DFT results

Task: estimate the r2SCAN ΔSCF on HSE06 geometries result for an O atom (bonded to 2 Si at 1.61 to 1.65 Å with an angle of 135°; 3.4 Å from the defect's centre; 1.4 Å into the amorphous SiO2 from the interface) at a Ge dangling bond (backed by two Si and one Ge) (charge -1; 0.7 Å into the Si0.25Ge0.75 from the interface) in a stack of SiO2/relaxed Si0.25Ge0.75(001) (remark: atoms' shifts narrowly missed their lab check; one small model of the interface; the alloy is an ordered stand-in).
Answer: core-level O 1s binding-energy shift (relative to the same atom without the defect) -0.70 eV

Task: estimate the HSE06 ΔSCF result for an O atom (bonded to 1 Ga at 1.89 Å and 2 In at 2.06 to 2.12 Å; 4.4 Å from the defect's centre; 4.4 Å into the amorphous InGaZnO4 from the interface) at C on O's site with added H (charge +5; 2.7 Å into the amorphous InGaZnO4 from the interface) in a stack of all-amorphous Al2O3-on-InGaZnO4 stack (remark: atoms' shifts narrowly missed their lab check; one small model of the interface; includes a wider rearrangement of the stack; atoms move off their sites).
Answer: core-level O 1s binding-energy shift (relative to the same atom without the defect) 0.89 eV

Q: What does PBEsol ΔSCF on HSE06 geometries give for an added O atom (bonded to 1 H at 0.96 Å and 1 Si at 1.68 Å with an angle of 109°; 0.9 Å into the Si from the interface) at a Si dangling bond (backed by three Si, a centre of the Pb family) with added OH (charge 0; 0.7 Å into the Si from the interface) in a stack of (001)Si/Si4O5N2 structure (remark: atoms' shifts narrowly missed their lab check; one small model of the interface; includes this model's interface dipole)?
A: The core-level O 1s binding-energy shift (relative to the mean line inside the amorphous Si4O5N2 without the defect) is -0.96 eV, the initial-state part of the O 1s shift (relative to the mean line inside the amorphous Si4O5N2 without the defect) is 0.01 eV and the final-state (screening) part of the O 1s shift (relative to the mean line inside the amorphous Si4O5N2 without the defect) is -0.97 eV.

Q: What does r2SCAN ΔSCF give for an O atom (neighbours In at 2.08 Å (which has 5 O), In at 2.08 Å (6 O), Zn at 2.15 Å (5 O), In at 2.50 Å (5 O); 3.76 Å from the defect) at an O vacancy (charge 0; the missing O was bonded to 3 In and 1 Ga; nearest metals In at 1.7 Å, In at 2.3 Å, Ga at 2.5 Å, Ga at 2.8 Å and In at 2.8 Å) in amorphous multicomponent oxide with In, Ga and Zn cations in a mole ratio of 2:3:1 (remark: not checked against measurements; a learned potential made the glass)?
A: The core-level O 1s binding-energy shift (relative to its element's mean in the defect-free film) is -0.90 eV.

Q: What does HSE06 ΔSCF on r2SCAN geometries give for an O atom (of a hydroxyl; neighbours Ga at 1.92 Å (which has 5 O), Ga at 2.17 Å (5 O); H at 0.970 Å; 0.97 Å from the defect) at interstitial H (charge -1; as a hydroxyl; nearest metals Ga at 2.3 Å, Ga at 2.3 Å, Zn at 3.0 Å, Ga at 3.0 Å and Ga at 3.1 Å) in amorphous gallium-zinc oxide (5:1 Ga:Zn) (remark: a learned potential made the glass; the structure isn't a minimum in HSE06; metals trap two of the electrons; without the cell's charged background, about 0.2 eV higher per unit of positive charge)?
A: The core-level O 1s binding-energy shift (relative to its element's mean in the defect-free film) is -0.14 eV.

Q: What does HSE06 ΔSCF on HSE06+D3(BJ) geometries give for an O atom (bonded to 1 H at 0.96 Å and 2 Hf at 2.13 to 2.14 Å; 3.3 Å from the defect's centre; 1.5 Å into the amorphous HfO2 from the interface) at interstitial H (charge +1; 1.7 Å into the amorphous HfO2 from the interface) in a stack of 1L WSe2 covered by amorphous HfO2 (remark: atoms' shifts narrowly missed their lab check; one small model of the interface; includes a wider rearrangement of the stack)?
A: The core-level O 1s binding-energy shift (relative to the same atom without the defect) is 0.32 eV.

Task: estimate the HSE06 ΔSCF result for an O atom (bonded to 2 Si at 1.60 to 1.68 Å with an angle of 146°; 2.5 Å from the defect's centre; at the Si/SiO2 interface at the channel's upper face) at interstitial H (charge +1; 0.9 Å into the Si from the Si/SiO2 interface at the channel's upper face) in a stack of film of HfO2 on SiO2-covered Si(001) (remark: atoms' shifts narrowly missed their lab check; one small model of the interface).
Answer: core-level O 1s binding-energy shift (relative to the same atom without the defect) 0.99 eV

Q: What does HSE06 ΔSCF give for an O atom (bonded to 2 Al at 1.69 to 1.71 Å with an angle of 121°; 3.2 Å from the defect's centre; 2.4 Å into the amorphous Al2O3 from the interface) at a Si dangling bond (backed by two Si and one O) (charge 0; spin moment 1 μB; 0.6 Å into the Si from the interface) in a stack of (001)Si/Al2O3 structure (remark: atoms' shifts narrowly missed their lab check; one small model of the interface; the mean of any spin-split line)?
A: The core-level O 1s binding-energy shift (relative to the mean line inside the amorphous Al2O3 without the defect) is -1.25 eV.

Task: estimate the r2SCAN ΔSCF on HSE06 geometries result for an O atom (bonded to 4 Al at 1.85 to 2.11 Å; 4.6 Å from the defect's centre; 5.1 Å into the amorphous Al2O3 from the interface) at an O vacancy (charge 0; 1.9 Å into the amorphous Al2O3 from the interface) in a stack of amorphous Al2O3 on bixbyite In2O3(001) (remark: atoms' shifts narrowly missed their lab check; one small model of the interface).
Answer: core-level O 1s binding-energy shift (relative to the same atom without the defect) 0.90 eV

Q: What does HSE06 ΔSCF on r2SCAN geometries give for an O atom (neighbours In at 2.02 Å (which has 5 O), In at 2.13 Å (6 O), In at 2.16 Å (5 O), In at 2.51 Å (5 O); 2.73 Å from the defect) at an O vacancy holding one H (charge +1; as H on metal; the missing O was bonded to 2 In, 1 Ga and 1 Zn; nearest metals Ga at 1.8 Å, Zn at 2.1 Å, In at 2.2 Å, In at 2.5 Å and In at 3.4 Å) in amorphous multicomponent oxide with In, Ga and Zn cations in a mole ratio of 3:2:1 (remark: not checked against measurements; a learned potential made the glass; without the cell's charged background, about 0.2 eV higher per unit of positive charge)?
A: The core-level O 1s binding-energy shift (relative to its element's mean in the defect-free film) is 0.46 eV.

Task: estimate the HSE06 ΔSCF on r2SCAN geometries result for an O atom (neighbours Ga at 1.82 Å (which has 4 O), In at 2.04 Å (5 O), In at 2.19 Å (6 O)) in amorphous In-Ga oxide (In:Ga = 2:1) (defect-free, quenched sample 4) (remark: not checked against measurements; a learned potential made the glass).
Answer: core-level O 1s binding-energy shift (relative to its element's mean in the defect-free film) -0.39 eV

Task: estimate the r2SCAN ΔSCF result for a hydroxyl's O at interstitial H (charge -1; with two electrons trapped on metals) in amorphous multicomponent oxide with In, Ga and Zn cations in a mole ratio of 2:1:2 (remark: a learned potential made the glass; without the cell's charged background, about 0.2 eV higher per unit of positive charge; most sites may ionize in a larger cell; some sites aren't minima in HSE06; most sites include a lasting rearrangement of the glass; most sites are probably less stable than at charge +1).
Answer: core-level O 1s binding-energy shift (relative to its element's mean in the defect-free film, mean over 30 sites) 0.95 eV, core-level O 1s binding-energy shift (relative to its element's mean in the defect-free film, lowest of 30 sites) 0.00 eV, core-level O 1s binding-energy shift (relative to its element's mean in the defect-free film, highest of 30 sites) 1.73 eV, core-level O 1s binding-energy shift (relative to its element's mean in the defect-free film, mean over the 3 sites where it's bonded to 2 In) 0.91 eV, core-level O 1s binding-energy shift (relative to its element's mean in the defect-free film, mean over the 3 sites where it's bonded to 2 In and 1 Ga) 1.38 eV and core-level O 1s binding-energy shift (relative to its element's mean in the defect-free film, mean over the 7 sites where it's bonded to 2 In and 1 Zn) 0.77 eV

Task: estimate the HSE06 ΔSCF on r2SCAN+rVV10 geometries result for an O atom (bonded to Ru, and to 2 Hf of the surface; one of 2 alike) of intact adsorbed RuO4 on clean (001)-oriented monoclinic HfO2 surface (θ = 0.95 nm⁻²) (remark: not checked against measurements; the surface is metastable, as it has a lower form; a bond of the surface opens).
Answer: core-level O 1s binding-energy shift (relative to O bonded to Ru in gaseous RuO4) -2.78 eV

Q: What does r2SCAN ΔSCF on r2SCAN+rVV10 geometries give for an O atom (in CrHO3; bonded to H and Cr; accepting an H bond from O, donating an H bond to O) of the adsorbed product of the step O-CrO2Cl* + H2O → O-CrO2(OH)* + HCl (earlier: CrO2Cl2 binds at O-H and loses Cl as HCl) on hydroxylated α-cristobalite SiO2(101) (single silanols, 4.9 OH/nm²) (θ = 0.61 nm⁻²) (remark: not checked against measurements; the product may have lower forms; less sure, as electrons probably drifted into a level that the hole pulls down)?
A: The core-level O 1s binding-energy shift (relative to O bonded to Cr in gaseous CrO2Cl2) is -0.91 eV and the final-state (screening) part of the O 1s shift (relative to O bonded to Cr in gaseous CrO2Cl2) is 0.09 eV.

Task: estimate the r2SCAN ΔSCF on r2SCAN+rVV10 geometries result for a surface O atom (bonded to H and 2 La, and to C of the adsorbate; donating an H bond to O; 0.1 Å above the adsorbate-free surface's top heavy atom) beside intact adsorbed HCOOH on hydroxylated (0001) surface of hexagonal La2O3 with 10.0 OH groups per nm² (θ = 0.83 nm⁻²) (remark: its lab check passed, but had no case like this; one of several forms of this termination; the surface is metastable, as it has a lower form; the substrate's O line converged slowly; at best metastable, as a reacted form is lower; a bond of the surface opens; a little less sure, as it converged slowly).
Answer: core-level O 1s binding-energy shift (relative to the substrate's own line) 4.07 eV and final-state (screening) part of the O 1s shift (relative to the substrate's own line) 1.51 eV

Task: estimate the PBEsol ΔSCF on HSE06 geometries result for an O atom (bonded to 1 Si at 1.59 Å and 1 Sb at 1.92 Å with an angle of 170°; bonded to the added Sb; 3.8 Å into the amorphous SiO2 from the interface) at a Si dangling bond (backed by three O) with Sb in place of the Si (charge 0; 3.0 Å into the amorphous SiO2 from the interface) in a stack of (001)Si/SiO2 structure (remark: atoms' shifts narrowly missed their lab check; one small model of the interface).
Answer: core-level O 1s binding-energy shift (relative to the mean line inside the amorphous SiO2 without the defect) -1.05 eV, initial-state part of the O 1s shift (relative to the mean line inside the amorphous SiO2 without the defect) -0.33 eV and final-state (screening) part of the O 1s shift (relative to the mean line inside the amorphous SiO2 without the defect) -0.72 eV

Task: estimate the HSE06 ΔSCF on r2SCAN geometries result for an O atom (of a hydroxyl; neighbours Ga at 1.89 Å (which has 4 O), Zn at 2.03 Å (4 O), Zn at 2.13 Å (5 O); H at 1.018 Å; 1.02 Å from the defect) at interstitial H (charge +1; as a hydroxyl; nearest metals Ga at 2.2 Å, Zn at 2.4 Å, Zn at 2.4 Å, Zn at 2.5 Å and In at 2.7 Å) in amorphous phase of InGaZnO4 (3 K/ps quench) (remark: a learned potential made the glass; without the cell's charged background, about 0.2 eV higher per unit of positive charge).
Answer: core-level O 1s binding-energy shift (relative to its element's mean in the defect-free film) 1.05 eV

Task: estimate the PBEsol ΔSCF on r2SCAN geometries result for Al on Si's site next to a vacancy of O in HfSiO4 in I41/amd (charge +1, atom: O with 1 Al at 1.71 Å and 2 Hf at 2.03 to 2.27 Å, 1.7 Å from the defect) (remark: such values missed their lab check).
Answer: core-level O 1s binding-energy shift (relative to the perfect crystal) -0.84 eV

Task: estimate the PBEsol ΔSCF on HSE06 geometries result for an O atom (bonded to 1 Ga at 1.96 Å, 1 Hf at 2.02 Å and 2 Zn at 2.11 to 2.14 Å; 5.0 Å from the defect's centre; 0.3 Å into the amorphous InGa3Zn2O8 from the interface) at an O vacancy (charge +2; 1.1 Å into the amorphous HfO2 from the interface) in a stack of all-amorphous HfO2-on-InGa3Zn2O8 stack (remark: atoms' shifts narrowly missed their lab check; one small model of the interface; includes a wider rearrangement of the stack).
Answer: core-level O 1s binding-energy shift (relative to the mean line inside the amorphous InGa3Zn2O8 without the defect) 0.57 eV, initial-state part of the O 1s shift (relative to the mean line inside the amorphous InGa3Zn2O8 without the defect) 0.67 eV and final-state (screening) part of the O 1s shift (relative to the mean line inside the amorphous InGa3Zn2O8 without the defect) -0.10 eV

Task: estimate the r2SCAN ΔSCF on r2SCAN+rVV10 geometries result for an O atom (in CHO2; bonded to C, and to Ga of the surface; accepting an H bond from O) of reacted HCOOH (split into CHO2 (on Ga) and H (on O)) on OH-terminated β-Ga2O3(010) with 5.8 terminal and 5.8 bridging hydroxyls per nm² (θ = 0.73 nm⁻²) (remark: not checked against measurements; other products may be lower).
Answer: core-level O 1s binding-energy shift (relative to O bonded to C in gaseous HCOOH) -1.68 eV, initial-state part of the O 1s shift (relative to O bonded to C in gaseous HCOOH) 0.34 eV and final-state (screening) part of the O 1s shift (relative to O bonded to C in gaseous HCOOH) -2.02 eV

Q: What does PBEsol ΔSCF on HSE06 geometries give for an O atom (bonded to 2 Si at 1.60 Å with an angle of 122°; 4.0 Å from the defect's centre; 2.6 Å into the amorphous SiO2 from the interface) at a Si dangling bond (backed by three Si, a centre of the Pb family) with N in place of the Si (charge 0; 1.2 Å into the Si0.75Ge0.25 from the interface) in a stack of SiO2/Si0.75Ge0.25(110) stack with the Si0.75Ge0.25 coherently strained to silicon (remark: atoms' shifts narrowly missed their lab check; one small model of the interface)?
A: The core-level O 1s binding-energy shift (relative to the mean line inside the amorphous SiO2 without the defect) is -0.53 eV, the initial-state part of the O 1s shift (relative to the mean line inside the amorphous SiO2 without the defect) is -0.33 eV and the final-state (screening) part of the O 1s shift (relative to the mean line inside the amorphous SiO2 without the defect) is -0.20 eV.

Q: What does PBEsol ΔSCF on r2SCAN geometries give for a vacancy–Al defect pair (V_Y–Al_Y) in cubic yttrium sesquioxide (charge -3, on the Y site with 6 O at 2.28 Å and the Y site with 6 O at 2.25 to 2.33 Å, atom: O with 3 Y at 2.14 to 2.25 Å, 2.6 Å from the defect) (remark: such values missed their lab check)?
A: The core-level O 1s binding-energy shift (relative to the perfect crystal) is -1.41 eV.

Q: What does PBEsol ΔSCF on HSE06 geometries give for an O atom (bonded to 3 Si at 1.74 to 1.81 Å; 4.7 Å from the defect's centre; 5.6 Å into the amorphous SiO2 from the interface at the C face (000-1) of 4H-SiC) at an O vacancy (charge +2; 2.5 Å into the amorphous SiO2 from the interface at the C face (000-1) of 4H-SiC) in a stack of SiO2 on the polar planes of SiC (4H polytype) (remark: atoms' shifts narrowly missed their lab check; one small model of the interface; atoms move off their sites; not converged with the cell's size)?
A: The core-level O 1s binding-energy shift (relative to the mean line inside the amorphous SiO2 without the defect) is 2.79 eV and the initial-state part of the O 1s shift (relative to the mean line inside the amorphous SiO2 without the defect) is 3.17 eV.

Q: What does HSE06 ΔSCF on r2SCAN geometries give for an O atom (neighbours Ga at 1.89 Å (which has 4 O), Ga at 1.90 Å (4 O), Ga at 2.02 Å (4 O); 1.98 Å from the defect) at an O vacancy (charge 0; the missing O was bonded to 3 Ga; nearest metals Ga at 1.5 Å, Ga at 1.7 Å, Ga at 1.9 Å, Ga at 3.6 Å and Ga at 3.6 Å) in amorphous In-Ga oxide (In:Ga = 1:5) (remark: not checked against measurements; a learned potential made the glass)?
A: The core-level O 1s binding-energy shift (relative to its element's mean in the defect-free film) is -0.18 eV.